DFT results

## L12 Ni₃Ge, at 8 GPa
PBE results
mean Fermi velocity: 1.607 10⁵ m/s

## hcp cobalt metal (P6₃/mmc), -1.2% biaxial strain in the (0001) plane
PBEsol results
remark: doubtful
mean Fermi velocity: 3.484 10⁵ m/s

## AlLa₃ (Pm-3m), on the lattice of La3Sn
PBE+D3(BJ) results
remark: doubtful
mean Fermi velocity: 3.054 10⁵ m/s

## GeAl2 (P-3m1)
PBEsol results
remark: doubtful
mean Fermi velocity: 13.47 10⁵ m/s